| Crystal | Symmetry | Case | Method | Specific surface energy [J/m^2] |
|---|---|---|---|---|
| (10-11) MoB3 surface | R-3m, #166 | terminated by 2 B over Mo, 2 B and Mo | DFT (r2SCAN) | 2.8 |
| (10-11) Co2Pr2I surface | P6_3/mmc, #194 | terminated by Pr over Co, Co, Pr and I | r²SCAN+rVV10 | 1.2 |
| (100) PdSrSi surface | P2_13, #198 | terminated by Si over Sr | DFT (r2SCAN) | 1.2 |
| (10-11) Ag5Eu surface | P6/mmm, #191 | terminated by a half layer of Ag over Ag and EuAg2 | DFT (r2SCAN) | 0.9 |
| (010) GaMg4Sr surface | Cmcm, #63 | terminated by a half layer of Mg over Mg | DFT (r2SCAN) | 0.7 |
| (110) rock-salt InSe surface | - | terminated by InSe over InSe | DFT (r2SCAN) | 0.2 |
| (0001) Ni9Y2La surface | R-3m, #166 | terminated by a half layer of Ni over Y | DFT (r2SCAN) | 1.7 |
| (010) Na2VO8P2 surface | P2_1/c, #14 | terminated by Na over O and O | r²SCAN+U | 0.3 |
| (111) Ti3Cu2O8 surface | C2/m, #12 | terminated by O over CuTiO2 | DFT (r2SCAN) | 0.7 |
| (010) InIr2RhMg2Y3 surface | Amm2, #38 | terminated by Y over Ir | DFT (r2SCAN) | 1.3 |
| (112) PbSe2 surface | I4/mcm, #140 | terminated by a half layer of Pb2Se2 over Se | r²SCAN+rVV10 | 0.5 |
| (10-10) Ir3LaB2 surface | P6/mmm, #191 | terminated by a half layer of LaIr over B | DFT (r2SCAN) | 2.3 |